Computed values

Au2GaSn2 [Cmc21], (010) surface, 13.0 Å film; DFT-r2SCAN; electronic density of states near the Fermi level (within about 0.2 eV): 0.302 states/eV per atom